Computed values

Formula  Symmetry  Case  Method  Remark  Result
tetragonal PdCu4Zn5 (110) surface  P4/mmm  4.2 Å film  HSE06  doubtful  density of states within about 0.2 eV of the Fermi level 0.305 states/eV per atom
BaLa3  -  (11-20) surface slab, about 11 Å thick, with Sr for the outermost Ba  PBEsol  -  density of states within about 0.2 eV of the Fermi level 1.701 states/eV per atom
hexagonal Sc2As (10-10) surface  P-62m  6.3 Å film  r²SCAN+rVV10  -  work function 3.59 eV
Na2PbMnCl6  R3  neutral Mn-on-Cl antisite (site 2 of 2), 30-atom cell  DD-RSH-CAM  -  calculated widest gap near the Fermi level 2.116 eV; calculated gap between filled and empty levels 2.031 eV; net spin moment of the cell 19 μB; largest spin moment on one atom 4.686 μB
HPbOI  Pnma  (010) surface, 10.4 Å film  rMS-RPBEl  -  calculated band gap 3.08 eV
tetragonal Ba2Mg2As2O  I4/mmm  -  SevenNet-l3i5 (machine-learned potential)  -  volume 24.9 Å³/atom
tetragonal Mg3YPd4  P4/mmm  neutral V(Mg) defect (site 3 of 3), 32-atom cell  r2SCAN  -  density of states within about 0.4 eV of the Fermi level 0.389 states/eV per atom
GaAl5PAs5  Pmm2  neutral As vacancy (site 4 of 5), 24-atom cell, from the pure elements  HSE06  doubtful: it includes the strain energy of another functional's geometry  formation energy 4.29 eV
hexagonal Ca5P3H  P6_3/mcm  neutral Ar(i) defect, 36-atom cell  evGW@r²SCAN  -  calculated widest gap near the Fermi level 2.096 eV; calculated gap between filled and empty levels 2.096 eV
orthorhombic CoNiRu2Cu3  Imm2  -  PET-OMat-S (machine-learned potential)  -  formation energy 0.22 eV/atom
MgAgSn  I4/mmm  neutral Sn vacancy, 30-atom cell, from the pure elements  HSE06  doubtful: it includes the strain energy of another functional's geometry  formation energy 0.57 eV
pseudobrookite Sc2TiO5 (001) surface  -  5.0 Å film  r2SCAN  -  surface energy 1.55 J/m2